First-principles data

- regular O atom (as a self-trapping site) near the interface of amorphous HfO2 on amorphous SiO2, site in the amorphous HfO₂ film, 4.6 Å off interface 2, CN = 2 (Hf): TASK (remark: one site in one model; one charge is only metastable; the glass itself may hold the carrier; the same calculation in HSE06 missed its lab check) E_t − E_v (+1/0), a-HfO₂ -0.30 eV